First-principles data

Q: What does PET-OMat-S (machine-learned potential) give for Au2CdSiTe4 [I-42m] (on the lattice of Au2ZnSiTe4) (remark: without LO-TO splitting)?
A: The highest Γ-point phonon frequency is 335 cm-1.